formula & space group & case & functional & remark & result \\
\hline
Be$_3$HgZn$_3$Te$_7$ & R3m, #160 & - & r²SCAN+rVV10 & doubtful: it includes the strain energy of another functional's geometry & formation energy -0.40 eV/atom \\
ScMnCl$_5$ & C2/c, #15 & spins up-up-down-down & PBEsol & - & maximum spin magnetic moment on a single atom 4.080 Bohr magnetons; relative total energy (ferromagnetic start = 0) -2.552 meV per Mn atom \\
Cu$_2$ZnSi$_2$ & C2/m, #12 & -2% biaxial strain in the (001) plane & LDA & - & near-Fermi-level density of states (DOS, window half-width ≈ 0.2 eV) 0.269 states/eV per atom \\
TiVO$_4$ & Pmn2$_1$, #31 & - & r²SCAN & - & polycrystalline longitudinal sound velocity 5.908 km s⁻¹; transverse wave speed c$_T$ in a polycrystalline solid 3.410 km s⁻¹; θ$_D$^el 507.3 K \\
Gd2Zn2In & P4/mbm & - & r²SCAN & - & formation energy -0.47 eV/atom \\
Sc$_5$MnPd$_4$ & P4/mmm, #123 & spins alternating (100) planes & HSE06 & doubtful: it includes the strain energy of another functional's geometry & energy relative to the FM-initialized state 149.8 meV per Mn atom \\
MgHg$_5$Se$_6$ & R32, #155 & - & LDA & - & average volume per atom 27.0 Å^3/atom \\
TaZn$_7$ & Fm$\bar{3}$m, #225 & +3% uniaxial strain along [111] & HSEsol & - & calculated band gap 0.00 eV \\
La$_4$AgS$_7$ & C2/m, #12 & +2.4% biaxial strain in the (010) plane & PBEsol & - & total energy per atom referenced to zero strain 8.497 meV/atom; mean biaxial stress (tension positive) 2.333 GPa \\
MgHgPb$_2$As$_4$ & I$\bar{4}$, #82 & -0.5% biaxial strain in the (001) plane & MACE-MPA-0+D3(BJ) (machine-learned potential) & - & average volume per atom 29.1 Å^3/atom \\
Hg2Mg4S2Te3Se & Cm & - & r²SCAN & - & ρ$_{calc}$ 4.838 g/cm3; mean NN distance 2.593 Å; lattice constant a 22.61 Å; lattice parameter b 4.368 Å; c 7.550 Å; lattice parameter β (conventional cell) 109.4 degrees \\
CoNb & Pm$\bar{3}$m, #221 & on the lattice of CoV & r²SCAN & - & net magnetization 0.89 μ_B/atom \\
AgInBi & R3m, #160 & - & PBEsol & - & formation energy 0.09 eV/atom \\
LaYSc$_2$O$_6$ & P4/mmm, #123 & - & r²SCAN & - & average volume per atom 13.0 Å^3/atom \\
MnCo$_2$Ni$_9$ & P4/mmm, #123 & - & r²SCAN & - & transverse wave speed c$_T$ in a polycrystalline solid 2.856 km s⁻¹; θ$_D$^el 431.8 K \\
FeB-type MnB & Pnma, #62 & spins up-down-up-down & LDA & doubtful: it includes the strain energy of another functional's geometry & relative total energy (ferromagnetic start = 0) 107.2 meV per Mn atom \\